PBEsol gives AlN in the flat-layer P6_3/mmc-type hexagonal structure (planarity imposed), with Be on 4.17% and Ti on 4.17% of cation sites (σ = 0, single SQS configuration, Al$_{44}$Be$_2$Ti$_2$N$_{48}$) (remark: not checked against measurements) a ΔE relative to wurtzite of 160.1 meV per formula unit.
LDA gives h-BN-like AlN with 25% Dy substitution on the cation sublattice, layers constrained to be planar (σ = 0, single SQS configuration, Al$_{36}$Dy$_{12}$N$_{48}$) (remark: not checked against measurements) a ΔE relative to wurtzite of 206.5 meV per formula unit.
r2SCAN+rVV10 predicts that Al$_{0.75}$Sc$_{0.25}$N in the flat-layer P6_3/mmc-type hexagonal structure (planarity imposed), with Mg on 2.08% and Si on 2.08% of cation sites (σ = 0, single SQS configuration, Al$_{34}$Sc$_{12}$SiMgN$_{48}$) (remark: not checked against measurements) has a ΔE relative to wurtzite of 114.0 meV per formula unit.
HSE06 on r2SCAN+rVV10 geometries predicts that cubic rocksalt (B1) Al$_{0.75}$Sc$_{0.25}$N with zinc and silicon substituting 4.17% and 4.17% of the cations, respectively (σ = 0, single SQS configuration, Al$_{32}$Sc$_{12}$Si$_2$Zn$_2$N$_{48}$) (remark: the same calculation in r2SCAN+rVV10 missed its lab check) has a ΔE relative to wurtzite of 207.2 meV per formula unit.
LDA predicts that AlN in the flat-layer P6_3/mmc-type hexagonal structure (planarity imposed), with Be on 16.7% and Ti on 16.7% of cation sites (σ = 0, single SQS configuration, Al$_{32}$Be$_8$Ti$_8$N$_{48}$) (remark: not checked against measurements) has a ΔE relative to wurtzite of 98.8 meV per formula unit.
HSE06 on r2SCAN+rVV10 geometries gives cubic rocksalt (B1) GaN with strontium and zirconium substituting 4.17% and 4.17% of the cations, respectively (σ = 0, single SQS configuration, Ga$_{44}$Sr$_2$Zr$_2$N$_{48}$) (remark: the same calculation in r2SCAN+rVV10 missed its lab check) a ΔE relative to wurtzite of 826.5 meV per formula unit.
LDA predicts that cubic rocksalt (B1) AlN with calcium and tin substituting 8.33% and 8.33% of the cations, respectively (σ = 0, single SQS configuration, Al$_{40}$Ca$_4$Sn$_4$N$_{48}$) (remark: the same calculation in r2SCAN+rVV10 missed its lab check) has a ΔE relative to wurtzite of 237.9 meV per formula unit.
r2SCAN gives rock salt Zn0.67Mg0.33O with Sc on 12.5% of the cation sites and compensating vacancies on 6.25% of the cation sites (stress-free, one quasi-random Zn23Mg16Sc6O48 cell) (remark: the same calculation in r2SCAN+rVV10 missed its lab check) a ΔE relative to wurtzite of -96.2 meV per formula unit.